CoPdPt (C2/m) / r²SCAN / magnetization M 0.94 μB/atom
BaAu₁₀Sb (Pmmm, #47) / r²SCAN / occupation n_5p per Ba atom 6.0 / occupied Ba 5p band centre relative to EF -13.66 eV / occupation n_5d per Au atom 9.8 / occupied Au 5d band centre relative to EF -4.28 eV / occupation n_5s per Sb atom 2.0 / occupied Sb 5s band centre relative to EF -8.86 eV